First-principles data

yttrium calcium oxyborate (Ca₄YO(BO₃)₃) [Cm, No. 8], window: 50 90
functional: HSE06
ν of the strongest IR band within 50–90 cm⁻¹ at the HSE06 level: 63 cm⁻¹
intensity of the strongest IR band between 50 and 90 cm⁻¹ (HSE06): 10 km/mol per formula unit
volume-normalized sum of IR mode intensities from 50 to 90 cm⁻¹ calculated with HSE06: 0.05 km/mol per Å³
fraction of the full spectrum's total infrared intensity carried by the strongest line from 50 to 90 cm⁻¹, calculated with HSE06: 0.00 %
HSE06 maximum zone-center phonon frequency without the non-analytical term correction: 1380 cm⁻¹